Computed values

Q: What does r2SCAN+rVV10 give for adsorbed SiF4 on hydroxylated bixbyite-type Y2O3(111), 3.1 bridging OH/nm² (undissociated, 0.52 molecules/nm²) (remark: not checked against measurements)?
A: The adsorption energy (negative if bound) is -2.59 eV.

Task: estimate the HSE06 result for aluminum incorporated on the tungsten sublattice (AlW) in tungsten trioxide [P2_1/c, monoclinic] (remark: a charge may not be stable; the host's gap is unsure).
Answer: (2+/1+) level relative to the valence band maximum 1.26 eV, (2+/1+) level's depth below the conduction band minimum 1.84 eV, (1+/0) level relative to the valence band maximum 1.41 eV and (1+/0) level's depth below the conduction band minimum 1.69 eV

Task: estimate the LDA result for polar orthorhombic (Pca21) HfO2 with Ce on 6.25% of the cation sites ((001) film under -1% biaxial strain, one quasirandom Hf30Ce2O64 supercell, lowest of the unconstrained polarization-reversal paths found, 32 f.u. reversed) (remark: not checked against measurements).
Answer: ferroelectric switching barrier 39.5 meV per formula unit

Q: What does HSE06 ΔSCF on r2SCAN+rVV10 geometries give for a Cl atom (bonded to Zr; one of 4 alike) of gaseous zirconium tetrachloride (ZrCl4) (isolated gas-phase molecule) (remark: its lab check passed, but lacked some of these elements)?
A: The vacuum-referenced Cl 2p3/2 core-level binding energy calibrated against one experimental peak is 206.03 eV and the Cl 2p3/2 BE shift (reference: Cl attached to H in HCl vapor) is -1.36 eV.

Q: What does r2SCAN+rVV10 give for the reaction O-H* + SiH3Cl → O-SiH3* + HCl on amorphous SiO2 with 4.1 OH per nm² (1.45 nm² cell) (remark: this method missed its lab check on barriers; one patch of a glass that a learned potential made; the adsorbed and transition states count from slightly different forms of the surface; the reference surface relaxed to a lower form; the slab has a lower form)?
A: The activation barrier relative to the adsorbed state is 0.95 eV.

Q: What does DD-r2SCAN give for Sc on Si's site in beta-Si3N4 [P63/m] (in its lowest form at each charge) (remark: the supercell may bias an open shell's anisotropy; not checked against measurements)?
A: The rate of change of formation energy with (001) in-plane biaxial tensile strain at charge 0 is -329 meV/%, the dE_f/dε for uniaxial stress ∥ [100] (ε > 0 in tension, q = 0, min. over orientations) is -160 meV/% and the strain derivative of the defect formation energy for uniaxial stress along [100] (tensile strain positive), charge state 0, maximum over defect orientations is -46 meV/%.

Q: What does CCSD(T)//ωB97X-D3(BJ) give for the reaction Zr(SH)4(g) + e⁻ → Zr(SH)3⁺(g) + SH(g) + 2e⁻ (remark: not checked against measurements)?
A: The thermochemical threshold at 0 K is 10.84 eV.

Task: estimate the r2SCAN result for interstitial F in GeSi3 [P-4m2] (an ordered alloy).
Answer: minimum F–Si interatomic distance in charge state +1 1.77 Å

Q: What does PBE0-D3(BJ) give for gaseous Zn(SMe)2?
A: The molecular dipole moment is 1.91 D, the energy of the highest-lying occupied molecular orbital is -6.82 eV, the theoretical E_LUMO − E_HOMO is 5.90 eV, the zero-point vibrational energy is 204.9 kJ/mol, the standard entropy S° at 298 K is 394 J/(mol K) and the harmonic vibrational frequency of the most intense IR band is 474 cm⁻¹.

Q: What does HSE06 give for an O vacancy near the Al2O3/4H-SiC(0001) interface (interface 2 between 4H-SiC (C face, (000-1)) and amorphous Al2O3, 5.3 Å into the Al2O3, 3 Al nearest neighbours) (remark: one site in one model)?
A: The total spin magnetic moment (q = 0) is 0.00 μ_B and the shortest Al-Al distance across the vacancy in charge state 0 is 2.48 Å.

Q: What does DD-r2SCAN + one-dimensional multiphonon theory with HSE06 coupling give for carbon incorporated on the oxygen sublattice (CO) in beta-gallium oxide (O site surrounded by 3 Ga atoms averaging 1.87 Å away, m_tot(q = +2) = 0 μB, m_tot(q = +1) = 1 μB, q = +2 not in its ground-state configuration) (remark: one charge is never the lowest (negative U); a lower electronic state was found; other routes probably dominate; depends on where the coupling is taken; such values missed their lab check badly, and real capture can be far faster)?
A: The electron capture cross section by direct multiphonon emission at 300 K for the defect in charge state +2 is 6.4e-20 cm².

Q: What does HSE06 + Boltzmann transport with a constant relaxation time give for Ca2Ir2Si [C2/c, monoclinic] (r²SCAN geometry, b < c < a setting) (remark: the same calculation in r2SCAN missed its lab check on Hall coefficients for a constant mean free path; so anisotropic that a polycrystal's value can lie far from the mean)?
A: The directionally averaged low-field Hall coefficient R0 at T = 295 K is 2.55 ×10⁻¹⁰ m³/C.

Q: What does r2SCAN+rVV10 give for gadolinium and titanium co-doped monoclinic Hf0.5Zr0.5O2 (P21/c) on 12.5% and 6.25% of cation sites respectively, with 3.12% of O sites vacant for charge compensation (zero external stress, random alloy modelled by one Hf13Zr13Gd4Ti2O62 SQS)?
A: The monoclinic cell angle is 99.0 degrees and the average volume per cation is 35.12 Å3.

Q: What does r2SCAN+rVV10 give for the reaction Si-O + H2O → Si-OH + H-O of one molecule with one Si-O bond in amorphous phase of Y2Si2O7 (at one 1.62 Å bond picked for a low transition state, with the attacked Si bonded to 4 O, and the leaving O to 1 Si and 2 Y at angles of 94° and 126° to the bond, at the transition state) (remark: a learned potential made the glass; other bonds change too; the attacked bond doesn't fully break)?
A: The net charge on the attacked Si by Bader partitioning is 3.21 e, the partial charge (Bader) on the leaving O is -1.49 e, the Bader charge q of the O from the incoming molecule is -1.38 e and the Bader charge on the transferred H atom is 0.66 e.

Task: estimate the scalar-relativistic r2SCAN result for an isolated Ti⁰–Sb⁰ atom pair (lowest-energy electronic state found).
Answer: highest occupied molecular orbital energy at a separation of 1.2 Å -4.19 eV, highest occupied molecular orbital energy at a separation of 1.3 Å -4.21 eV, highest occupied molecular orbital energy at a separation of 1.4 Å -3.52 eV, highest occupied molecular orbital energy at a separation of 1.5 Å -3.75 eV, highest occupied molecular orbital energy at a separation of 1.6 Å -4.19 eV and highest occupied molecular orbital energy at a separation of 1.8 Å -3.95 eV

Task: estimate the r2SCAN result for an O atom (bonded to 2 In and 2 Ga; 3.28 Å from the defect) at an O vacancy (charge 0; the missing O was bonded to 1 In, 1 Ga and 1 Zn; nearest metals Ga at 1.5 Å, Zn at 1.8 Å, In at 1.8 Å, In at 3.4 Å and Zn at 3.4 Å) in non-crystalline InGaZnO4 formed by cooling at 3 kelvin per picosecond (remark: such values missed their lab check; a learned potential made the glass; the sign means little, as η is near 1).
Answer: electric quadrupole coupling constant C_Q of the O-17 nucleus -3.82 MHz and electric field gradient asymmetry parameter 0.93

Task: estimate the PBEsol ΔSCF on r2SCAN geometries result for Cl on S's site next to N on S's site in 2H-WS2 [P63/mmc] (2H polytype, at the measured lattice, charge 0, atom: W with 1 N at 2.01 Å, 4 S at 2.39 to 2.40 Å and 1 Cl at 2.52 Å, 2.0 Å from the defect) (remark: such values missed their lab check, which had only other elements).
Answer: W 4f binding energy shift with respect to the pristine bulk 0.25 eV

Task: estimate the CCSD(T)//ωB97X-D3(BJ) result for the gas-phase dissociative ionization e⁻ + LaMe2(OH) → LaMe2⁺ + OH + 2 e⁻ (remark: not checked against measurements).
Answer: thermochemical threshold at 0 K 10.55 eV

Q: What does r2SCAN+rVV10 give for the reaction Zr* + 4 F* + 2 H(Me2amd)(g) → ZrF2(Me2amd)2(g) + 2 HF(g) (Me2amd = N,N'-dimethylacetamidinate) at the added Zr atom (originally bonded to 6 F) on β-ZrF4(100) with one additional formula unit of ZrF4 (1.54 nm² supercell) (remark: this method missed its lab check on which materials etch)?
A: The overall reaction energy, normalized per atom removed is 2.86 eV.

Task: estimate the RPBE//rev-vdW-DF2 result for the reaction CH3CH(CH3)NC(CH3)N* → CH3CH(CH2)NC(CH3)N* + H* on Al/Co-terminated CoAl(110) (remark: not checked against measurements).
Answer: ΔE of reaction with adsorbates at infinite separation 0.13 eV

Q: What does DD-RSH-CAM give for gallium incorporated on the germanium sublattice (GaGe) in cristobalite-like germanium diselenide [I-42d, tetragonal] (remark: this method missed its lab check)?
A: The upper limit of the stable charge-state range is 1 e and the minimum stable charge state is -1 e.

Task: estimate the a collision-limit estimate on CCSD(T)//PBE0-D3(BJ) result for the gas-phase reaction SnMe3Cl → SnMe2Cl + Me (remark: not checked against measurements).
Answer: log10(k∞,max/s⁻¹) at 200 °C -13.5, log10(k∞,max/s⁻¹) at 300 °C -7.9 and log10(k∞,max/s⁻¹) at 400 °C -4.0

Task: estimate the r2SCAN + spin-orbit coupling result for filled skutterudite LaPt4Ge12 (r2SCAN-relaxed structure).
Answer: average Fermi velocity 4.13 ×10⁵ m/s

Q: What does RPBE ΔSCF on r2SCAN+rVV10 geometries give for a C atom (in C5MoO5; bonded to O and Mo, and to 3 W of the surface; C-O 1.39 Å, C-Mo 2.22 Å, C-surface W 2.12 to 2.23 Å) of the adsorbed product of the step Mo(CO)6 → Mo(CO)5* + CO* on clean W(110) surface (0.88 nm⁻² coverage) (remark: its lab check passed, but had no case like this; the product may have lower forms)?
A: The C 1s binding energy (referenced to the Fermi level, calibrated to one measured line) is 284.27 eV.